With DFT-PBEsol, we obtain for carbon on the gallium site in zinc-blende gallium monoarsenide (space group F-43m, #216) (neutral charge state with 1 unpaired electron) (remark: from a small supercell, whose images affect the defect strongly) a C–As interatomic distance (3 closest As neighbours) of 2.12 Å, a radial force constant kr between C and each of its 3 nearest As neighbours of 3.3 eV/Å², a 4th shortest C–As interatomic distance of 2.14 Å and a bond-stretching force constant k between C and its 4th closest As atom of 3.8 eV/Å².